First-principles data

Formula; Method; Result
Σ7(123) grain boundary in Mo with C in hole 1 and C in hole 3 and S for its roomy atom; PET-MAD (a learned potential); "GB segregation energy E_seg per defect -1.52 eV; grain boundary expansion 1.15 Å"
S-doped Ru (10-14) GB (model 2, interstitial site 3); r2SCAN; "GB segregation energy E_seg per defect -2.83 eV; specific grain-boundary energy 0.278 J/m²; grain boundary expansion 0.568 Å; resistance-area product 0.6032 fΩ m²"
Σ17(530) grain boundary in W with F at interstitial site 1, S at interstitial site 3 and a vacancy at the tight site; r2SCAN; "GB segregation energy E_seg per defect -3.26 eV; specific grain-boundary energy -0.668 J/m²; grain boundary expansion 1.31 Å"
Σ13(134) boundary of Cu with S segregated to the compact substitutional site; PET-MAD (a learned potential); "GB segregation energy E_seg per defect -0.951 eV; specific grain-boundary energy 0.445 J/m²; grain boundary expansion 0.659 Å"
C-substituted (11-24) grain boundary of Ru (small-volume site); PET-MAD (a learned potential); "GB segregation energy E_seg per defect -0.577 eV; grain boundary expansion 0.362 Å"
(20-23) grain boundary in ruthenium with fluorine occupying interstitial position 2; PET-MAD (a learned potential); "GB segregation energy E_seg per defect -1.70 eV; specific grain-boundary energy 0.618 J/m²; grain boundary expansion 0.618 Å"
carbon-decorated Σ5(210) grain boundary of copper (solute in interstice 1, 3-fold supercell); PET-MAD (a learned potential); "GB segregation energy E_seg per defect -0.723 eV; grain boundary expansion 0.385 Å"
Σ7(123) grain boundary of W with one B atom added in cavity no. 1; r2SCAN (relaxing); "GB segregation energy E_seg per defect -3.42 eV; specific grain-boundary energy -0.36 J/m²; grain boundary expansion 0.501 Å"